Simulation summary

Mo₃Nb [Cmmm], [010] axis strained uniaxially by +2%
functional: PET-OMat-S (machine-learned potential)
energy relative to the unstrained cell: 4.419 meV/atom
uniaxial stress, positive in tension: 4.320 GPa